DFT results

formula	space group	functional	DOS within ~0.4 eV of E_F [states/eV per atom]
Sc2CuAl	P4/mmm	hybrid DFT (HSE06)	0.485